Computed values

- tetragonal Cs2ScAlF4Cl4 (space group I4/mmm): PET-MAD-S 1.6 (machine-learned potential) lowest zone-center optical phonon frequency (negative if imaginary) 53.99 cm-1
- hexagonal CaMgPH (space group P6_3mc): r2SCAN unit-cell parameter a 4.192 Å, unit-cell parameter c 9.804 Å, crystal density 2.144 g cm⁻³, average distance from each atom to its closest neighbor 2.188 Å
- monoclinic Y6ScInN8 (space group C2/m), +2% biaxial strain parallel to (001): SevenNet-0 (machine-learned potential) volume 14.6 Å³ per atom
- monoclinic PbN3Cl (space group P2_1/m): HSE06 theoretical energy gap 3.87 eV
- trigonal PbZn2SSe2 (space group P3m1): HSE06 (remark: doubtful: the gap is so narrow that the bands may be crossed or inverted) theoretical minimum direct band gap 1.390 eV
- cubic TiMnFeGa (space group P-43m): PBEsol heat of formation -0.36 eV per atom
- orthorhombic SnPb2TeO4Br2 (space group Amm2), +2.4% biaxial strain parallel to (100): r2SCAN volume 21.1 Å³ per atom
- orthorhombic WMo3VC5 (space group Amm2), uniaxial strain ε = +1% along [001]: r2SCAN density of electronic states g(E) within roughly 0.2 eV on either side of the Fermi level 0.372 states/eV per atom, elastic strain energy 1.491 meV atom⁻¹, σ_uniaxial (tensile > 0) 4.975 GPa